Calculations on an O atom (bonded to 2 In and 1 Ga; 2.77 Å from the defect) at an O vacancy holding two H (charge 0; as two H on metals; the missing O was bonded to 4 In; nearest metals In at 2.2 Å, In at 2.2 Å, In at 2.2 Å, In at 2.3 Å and In at 3.7 Å) in In-Ga-Zn oxide (amorphous, 4:1:1 metal atomic ratio) with r²SCAN (remark: not checked against measurements; a learned potential made the glass; includes a lasting rearrangement of the glass; with the core hole its sign may differ) yield an initial-state oxygen 1s core-electron binding energy minus its mean value in the film without defects of 0.24 eV and an initial-state O 1s core-level shift (CLS) from the same atom's binding energy in the pristine structure of 0.08 eV.
Calculations on RuAl(110) + 1.0 I/nm² (adsorbed on the bare surface) (A = 1.00 nm² per surface cell) with r2SCAN+rVV10 (remark: its electronic state is in doubt; r2SCAN+rVV10's magnetism here may be an artefact) yield a total number of ruptured back bonds in the cell of 0.0.
With ωB97M-V//r2SCAN+rVV10, we obtain for an inhibitor layer of (dimethylamino)trimethylsilane (bound by SiMe3(NMe2) + H* → SiC3H9* + C2H7N) on amorphous SiO2 with a methylated surface, used as a model of SiOCH, having 2.8 Si-CH3 and 1.4 OH per square nanometer (slab cell with a surface area of 1.45 nm²) (remark: r2SCAN+rVV10 missed its lab check on layers' densities and losses; another form might fill its gaps; one patch of a glass that a learned potential made; the slab may have a lower form) a saturation coverage, until sites run out or further molecules gain over 0.5 eV less than the first of 0.7 molecules per nm².
Calculations on the band of the bend of NH bonded to three Al (the 2nd highest in wavenumber of 4 such; one mode per cell) at the reacting site after the step N-H* + SiMe3(NMe2) → N-SiMe3* + HNMe2 on saturated AlN(10-10) with one Al–NH2 bond per topmost Al and one N–H bond per topmost N (A_cell = 0.9 nm²) with PBEsol (remark: the product may have lower forms) yield a harmonic vibrational frequency of 956 cm-1.
Calculations on gaseous AsOBr⁻ (doublet, anion of: bromooxoarsenic) with ωB97X-D3(BJ) yield a q_Hirshfeld(As) of -0.06 e, a q_Hirshfeld(O) of -0.50 e, a q_Hirshfeld(Br) of -0.44 e, a net Hirshfeld spin population at the As site of 0.70, a net Hirshfeld spin population at the O site of 0.26 and a net Hirshfeld spin population at the Br site of 0.05.
With HSE06, we obtain for Ir_i in alpha-gallium mononitride (total magnetization (μB): 1 for q = 0, 0 for q = -1) (remark: such energies were too low in their lab check) a vertical photoionisation energy for electron release from charge state -1 of 1.21 eV, a vertical emission energy for radiative hole capture at charge state -1 of 2.00 eV and a vertical absorption energy for exciting a valence band electron to the defect at charge 0 of 3.17 eV.
Calculations on wurtzite GaN with Be on 12.5% of the cation sites and Sn on 12.5% of the cation sites (stress-free, one quasi-random Ga36Be6Sn6N48 cell) with PBEsol (remark: not checked against measurements) yield a kt2 (electromechanical coupling) of 1.9 %.
With r2SCAN on r2SCAN+rVV10 geometries, we obtain for the reaction Si-Si + HF → Si-F + H-Si of one molecule with one Si-Si bond in x = 1.75 composition of a-SiOₓ modeled by Si40O70 (for cleavage of one 2.37 Å bond chosen for its low TS energy, with attack on Si bound to 3 O and 1 Si, the leaving-group Si joined to 3 O and 1 Si at 107°, 110° and 112° to the cleaved bond) (remark: barely checked against measurements; the glass is a bond-switching model; other bonds change too; probably about 0.2 eV too low, to judge by coupled cluster on molecules; the highest of 2 saddles; a higher saddle may lie on the way) an E(TS) − E(free molecule) − E(empty glass) of 1.13 eV and a reaction barrier measured from the molecule's most stable state beside the bond of 1.51 eV.
Calculations on an F atom (bonded to Hf; one of 2 alike) of intact adsorbed HfF4 on Mo(110)-(2×1) with 0.5 ML of O in threefold hollow sites (θ = 0.89 nm⁻²) with RPBE ΔSCF on r2SCAN+rVV10 geometries (remark: not checked against measurements) yield a chemical shift of the fluorine 1s binding energy relative to fluorine bonded to hafnium in HfF4 vapour, corrected by adding the work function of the adsorbate-free surface of -2.62 eV.
Calculations on F on O's site in amorphous Ga-Zn oxide (Ga:Zn = 1:2) (at an O site originally bonded to Zn at 1.95 Å, Zn at 1.97 Å, Zn at 2.00 Å, Zn at 2.02 Å) with HSE06 (relaxed in HSE06) (remark: a learned potential made the glass; not checked against measurements; one site in one model; includes a lasting rearrangement of the glass) yield a transition level (+1/-1) below Ec of -0.69 eV.
With HISS, we obtain for Mg_i in c-elemental silicon (total magnetization (μB): 1 for q = +1, 0 for q = 0) (remark: depends on the cell's size; such values missed their lab check) a 0 K emission peak width (FWHM) for capture of a VBM hole by the 0 charge state of 0.02 eV.
With RPBE ΔSCF on r2SCAN+rVV10 geometries, we obtain for a surface O atom (bonded to 3 Ru, and to Hf of the adsorbate; 0.1 Å above the adsorbate-free surface's top heavy atom) beside intact adsorbed Hf(NMe2)4 on Ru(0001), with a quarter layer of O in hcp hollows (2×2) (coverage 0.99 per nm²) (remark: its lab check passed, but had no case like this) an O 1s core-electron binding energy (CEBE) from EF on a scale anchored to one measured line of 530.51 eV.
With r2SCAN+rVV10, we obtain for SiH4 adsorbed on clean Ge(100)-p(2×2) with buckled dimers (slab cell with a surface area of 1.28 nm²) a supercell dipole moment change due to adsorption, positive when the positive end points to the vacuum of 0.19 e Å, a zero-point energy correction to the adsorption energy of 0.03 eV and an adsorption entropy ΔS_ads at 250 °C and 1 bar, harmonic approximation of -114 J/(mol K).
With transition-state theory on r2SCAN+rVV10, we obtain for the reaction O-H* + Si(nPr)Cl3 → O-Si(nPr)Cl2* + HCl (Si(nPr)Cl3 = trichloro(propyl)silane) on amorphous Al2O3 surface bearing 7.2 OH groups per nm² (1.11 nm² surface unit cell, gas-phase pressure of 10 Pa) (remark: this method missed its lab check on sticking probabilities; includes a surface proton's move; one patch of a glass that a learned potential made; other bonds change too; the slab has a lower form) a log10(r_net / s⁻¹) per site at 150 °C, competing reactions neglected of 4.3, a log10(r_net / s⁻¹) per site at 250 °C, competing reactions neglected of 4.1, a log10(r_net / s⁻¹) per site at 350 °C, competing reactions neglected of 3.5 and a log10(r_net / s⁻¹) per site at 450 °C, competing reactions neglected of 2.8.
Calculations on the gas-phase reaction Bi(OiPr)3 + NH3 → Bi(NH2)(OiPr)2 + iPrOH with ωB97M(2)//PBE0-D3(BJ) (remark: not checked against measurements; the barrier from the reactants' complex may be much higher) yield a single-step enthalpy of the transition state relative to separated reactants at 298 K of 50.3 kJ/mol.
Calculations on the reaction Mo(cht)(CO)3 → Mo(cht)(CO)2* + CO (Mo(cht)(CO)3 = tricarbonyl(cycloheptatriene)molybdenum) on amorphous Si3N4 with 4.3 NH2 and 4.3 NH per 100 Å² of surface (1.16 nm² surface unit cell, gas-phase pressure of 10 Pa) with transition-state theory on optB88-vdW//r2SCAN+rVV10 (remark: not checked against measurements; its edge-sharing tetrahedra may be unusually reactive; one patch of a glass that a learned potential made; the slab has a lower form) yield an EA (Arrhenius) for volatile product desorption at 250 °C of 0.14 eV and a common logarithm of k_des in s⁻¹ for the volatile product at 250 °C of 12.3.
Calculations on the aqueous cleavage of the Si-O bond of Si(OSiH3)2(CH3)-OSiH3 (a cluster model of a low-k organosilicate) by water (helped by H2PO4⁻) (3 further explicit waters, etchant at 1 mol/L, associative path) with ωB97M-V/C-PCM//B3LYP-D4 (remark: this method missed its lab check) yield a free energy of the pre-reaction complex with respect to the isolated reactants at 25 °C of 34.5 kJ/mol, a relative Gibbs energy of TS1 (Si-O formation, 25 °C, separated reactants taken as zero) of 82.0 kJ/mol, a G(first intermediate, adduct) − G(separated reactants) at 25 °C of 71.4 kJ/mol, a G_rel of intermediate 2 (adduct, 25 °C, reference: reactants at infinite separation) of 77.0 kJ/mol, a free energy of the third transition state (Si-O bond breaking with hydrogen transfer) with respect to the isolated reactants at 25 °C of 80.4 kJ/mol and a relative Gibbs energy of the post-reaction complex (25 °C, separated reactants as zero) of 32.8 kJ/mol.
Calculations on wurtzite ZnO with 16.7% Mg on the cation sublattice ((0001) thin film under 0% biaxial strain, one quasirandom Zn40Mg8O48 supercell, monodomain state) with PBEsol (remark: the same calculation in r2SCAN+rVV10 missed its lab check) yield a d33,f along the film normal of 6.38 pm/V.
With PBEsol, we obtain for the Ni solute atom at the (111) surface of elemental rhodium in Fm-3m ((332) vicinal, no reconstruction, step B (close-packed, triangular microfacet), 12.3 Å terraces, Ni_ad on the terrace (fcc hollow), 1 Ni/8.0 Å of step) (remark: not checked against measurements; on a coarse k-mesh) an energy above the most favorable adatom position on the terrace of 0.03 eV.
Calculations on B_Ca in cubic calcium difluoride (growth conditions chosen to minimise the dopant's formation energy, chemical potentials of 0 eV (B) and -4.27 eV (Ca) referenced to the elements) with r2SCAN with HSE06 band edges (remark: the defect may not keep this charge in a larger cell; an unsure finite-size correction; not checked against measurements) yield a formation energy at the VBM for charge state -4 of 38.22 eV.
With RPBE//r2SCAN+rVV10, we obtain for the reaction Cl* + H* → HCl(g) (recombinative desorption; both atoms leave one Ge atom) with both atoms from the first of two neighbouring top atoms that aren't dimerised (GeH-Cl and GeH-H) on otherwise H-covered Si(001)-2×1, with its top three layers of Ge (lateral cell area of 2.36 nm²) (remark: r2SCAN+rVV10 missed its lab check on barriers) an activation energy Ea of 1.52 eV and an Ea,rev (from adsorbed products) of 0.84 eV.
With DD-PBE0, we obtain for O vacancy in amorphous In–Ga–Zn–O with a cation ratio In:Ga:Zn of 1:1:2 (mean across samples, EF at CBM, reservoir ½O2) (remark: a learned potential made the glass; not checked against measurements) a formation energy of the most favorable site in the +2 charge state of 3.27 eV and a formation energy of the most favorable site in the 0 charge state of 2.52 eV.
Calculations on the In_Hf–F_O center in monoclinic hafnium(IV) oxide (O site (3 × Hf, 2.04–2.14 Å), q = 0) with r²SCAN (remark: such values missed their lab check) yield an initial-state chemical shift of the oxygen 1s binding energy for one atom 4.8 Å from the centre of the defect, referenced to the perfect lattice of 0.24 eV.
Calculations on clean c-TaN(100) substrate, distorted, after CO2 adsorption (molecular adsorbate, areal density 0.65 nm⁻²) with r2SCAN+rVV10 (remark: this method missed its lab check; the thin slab distorts; the surface is metastable, as it has a lower form; a bond of the surface opens) yield an adsorption energy (negative if bound) of -2.25 eV.